DFT results

compound & system & functional & remark & core-level In 3d binding-energy shift (relative to its element's mean in the defect-free film) [eV] \\
\hline
amorphous InGaZnO4 of low density (5.53 g/cm³) & In atom (neighbours O at 2.11, 2.16, 2.18, 2.20, 2.26 and 2.31 Å; nearest metal Ga at 3.18 Å), defect-free, quenched sample 3 & LAK ΔSCF on r2SCAN geometries & not checked against measurements; a learned potential made the glass & 0.04 \\